PBEsol run on Ti5Mo2 (I4/mmm) finished: atomic volume = 16.2 A^3/atom
PET-OMat-S (machine-learned potential) run on Zr3SiAs (Cmcm) finished: bulk modulus B = 109 GPa